Computed values

| Compound | Space group | Theory | E_f [eV per atom] |
|---|---|---|---|
| Ni2AgPb | Fm-3m, cubic | DFT (r2SCAN) | 0.2 |
| YCu2AlGa | I4mm, tetragonal | SevenNet-l3i5 (machine-learned potential) | -0.4 |
| PbHg5S4Se2 | P3m1, trigonal | PET-OMat-S (machine-learned potential) | -0.2 |
| Ga5B3N7Sb | P3m1 | rVV10 | -0.3 |